Formula & Symmetry & System & Method & Remark & Result \\
\hline
Ir$_2$NbRu$_4$Ta & I4/mmm, No. 139 & lattice parameters set to TaNbRu$_4$Ni$_2$ values & r²SCAN & - & frequency of the lowest Γ-point optical mode (negative values denote imaginary frequencies) 106.2 cm⁻¹ \\
AlCo$_5$Ta$_2$ & C222, No. 21 & +1.2% uniaxial deformation along [100] & EAM (force field) & without LO-TO splitting & highest Γ-point phonon frequency 342 cm⁻¹ \\
Cd$_4$S$_2$SeTe & Amm2, No. 38 & - & HSE & - & computed band gap E$_g$ 1.2 eV \\
MoNiRu & P-6m2 & - & HSE & - & ΔE$_f$ 0.3 eV atom⁻¹ \\
zinc-blende beryllium monosulfide & F$\bar{4}$3m, No. 216 & (001)-plane biaxial strain: +3%, cell clamped out of plane & MS-PBEl & - & strain energy E$_s$ 16.78 meV per atom; average in-plane stress (σ$_{xx}$ + σ$_{yy}$)/2 (tensile > 0) 5.916 GPa \\
CaO$_6$SnY$_2$ & R3, No. 146 & - & WC & - & computed smallest valence-to-conduction band gap at the same k-point 3.794 eV \\
Ag & Fm-3m & -1.5% biaxial strain in the (111) plane & SCAN+rVV10 & - & in-plane ρ$_0$ × λ (⊥ c) 8.385 10⁻¹⁶ Ω m²; ρλ along the c-axis 8.589 10⁻¹⁶ Ω m² \\
Ca$_4$GeO$_8$Si & F222, No. 22 & - & GGA-PBEsol & - & average ε$_∞$ 3.261; n$_∞$ (orientational average) 1.806 \\
CGe$_3$PbSi$_3$ & Pmm2, No. 25 & - & PET-MAD-S 1.6 (machine-learned potential) & without LO-TO splitting & highest Γ-point phonon frequency 752 cm⁻¹ \\
Ba$_4$C$_2$CuNaO$_{10}$ & I$\bar{4}$2m, No. 121 & - & HSE & - & computed smallest valence-to-conduction band gap at the same k-point 3.505 eV \\
Mg2SSe & R-3m & - & r²SCAN & without LO-TO splitting & highest Γ-point phonon frequency 350 cm⁻¹ \\
Cu5In & P-6m2 & - & GGA-PBEsol & - & mean atomic volume 13 Å3/atom \\